DFT results

barium monoferrite (Fe2BaS4) (I4/m, tetragonal)
functional: r2SCAN
shear modulus: 17 GPa
elastic modulus: 42 GPa

Ni5Sc3La2 (Cmcm, orthorhombic)
functional: r2SCAN
net magnetization: 0.0 μB per atom

Ni2O3 (Fddd)
functional: r²SCAN+U
energy of the lowest non-altermagnetic order relative to the lowest altermagnetic order: -119.1 meV per magnetic atom

InTa2N2 (Amm2)
functional: r2SCAN
net magnetization: 0.0 μB per atom

Sn2Al3Nb15 (P-4m2, tetragonal)
functional: r2SCAN
ρ_calc: 7.93 g/cm^3
energy above the lowest-energy combination of other phases: 23 meV per atom
cohesive energy of the solid: 5.91 eV atom⁻¹
DOS(EF): 1.33 per eV per atom

U3N5 (P-1, triclinic)
functional: PET-OMat, harmonic, on a structure that the potential relaxed and DFT didn't
frequency of the softest zone-centre optic mode with a machine-learning interatomic potential (negative when imaginary): 83 1/cm
ML-potential frequency of the top Gamma-point phonon excluding the LO shift: 603 1/cm
MLIP-predicted frequency of the softest cell-doubling mode (negative for an unstable mode): 48 1/cm
imaginary soft-mode frequency from an ML potential (most negative value, 0 if none): 0 1/cm
highest phonon frequency from a machine-learned interatomic potential: 603 1/cm
first moment of the normalised phonon DOS from a machine-learned potential: 290 1/cm

CrGe2P6 (P-1, triclinic), nonmagnetic calculation
functional: r²SCAN+rVV10
calculated energy gap: 0.4 eV

Mn3Fe6Ir3Ga4 (Cm)
functional: r2SCAN
enthalpy of formation: -0.2 eV atom⁻¹

V7NbO8 (I-42m, tetragonal)
functional: HSE06
largest site-resolved magnetic moment: 2.14 Bohr magnetons
saturation magnetic polarisation Js: 0.00 T

V2ZrO5 (Cc, monoclinic)
functional: r²SCAN+U
energy of the lowest non-altermagnetic order relative to the lowest altermagnetic order: -12.1 meV per magnetic atom

WVSrBaO6 (R-3, rhombohedral)
functional: r²SCANh
calculated Eg^dir: 1.65 eV
ρ_calc: 6.97 g/cm^3
energy above the lowest-energy combination of other phases: 73 meV per atom

Ni3CaSe4 (Pmma, orthorhombic)
functional: r2SCAN
largest site-resolved magnetic moment: 1.17 Bohr magnetons
saturation magnetic polarisation Js: 0.00 T

MoV2O5 (C2/c, monoclinic)
functional: r²SCAN+U
FM stabilisation energy against the most favourable competing order: 11.3 meV per magnetic atom

WAg2Rb8S8(100) slab (C2, monoclinic)
functional: r2SCAN
surface energy γ: 0.3 J/m2

CuGaSi2 (P3m1)
functional: r2SCAN
V/N: 18 Å³ per atom

B4C(010) slab (Cm, monoclinic)
functional: r2SCAN
ionization energy: 5.5 eV